DFT results

| compound | space group | case | functional | remark | result | lab value |
|---|---|---|---|---|---|---|
| Sn3GeSi2N8 | Imm2 | +2.25% shear strain between [001] and [010] | LDA | - | orientationally averaged effective hole mass (harmonic average) 0.894 mₑ | - |
| Y$_2$SiWO$_8$ | I$\bar{4}$ | +1.5% uniaxial strain along [001] | PET-OMat-S (machine-learned potential) | - | energy relative to the unstrained structure 1.438 meV atom⁻¹; σ (uniaxial, tension positive) 2.571 GPa | - |
| MgF$_2$ (magnesium fluoride) | Imma | started as Imma | PBE0 | - | theoretical energy gap 9.27 eV | MgF2 (P42/mnm): band gap = 12.2 eV |
| cuprite (Cu$_2$O) | - | +4.5% uniaxial strain along [110], other dimensions held | GGA-PBE | without LO-TO splitting | maximum zone-center phonon frequency (no LO-TO splitting) 567 cm⁻¹ | unstrained Cu2O (Pn-3m): highest zone-centre phonon = 79 meV (Γ4- (Γ15-) mode) |
| WZrS$_4$ (tungsten zirconium sulfide) | - | 2D sheet, +1% uniaxial strain in its plane, at right angles to a shortest lattice vector | GGA-PBE | - | length of lattice vector a 3.328 Å; lattice constant b 5.983 Å; average nearest-neighbour interatomic distance 2.461 Å; thickness d from the bottommost to the topmost atom 3.194 Å; d$_{min}$(S–first shell) 2.441 Å; maximum first-shell bond length around sulfur 2.637 Å | - |
| SnPtS$_4$ (tin platinum sulfide) | P2/m | +1% biaxial strain in the (100) plane | mBJ | - | theoretical energy gap 1.06 eV | - |
| intermetallic MnPtNi$_6$ | P4/mmm | at 5 GPa | GGA-PBE | - | V/N 11.5 Å3/atom | - |
| TiSnSe$_4$ (titanium tin selenide) | Pmc2$_1$ | - | GGA-PBEsol | doubtful: it includes the strain energy of another functional's geometry | E − E(P3m1 order, 0% unlike pairs) 16.96 meV atom⁻¹ | - |